Simulation summary

Calculations on C diffusion along the coincidence interface of Cu(111) with C-terminated 3C-SiC(-1-1-1) (coincidence-site match of 13:9 surface cells, θ = 13.9°, SiC strain -1.4%, -1.4%) with RPBE (remark: the same calculation in r2SCAN missed its lab check; an idealized interface) yield an energy of the substitutional C above the most stable state of C there of 0.46 eV and an energy of the interstitial C above the most stable state of C there of 0.00 eV.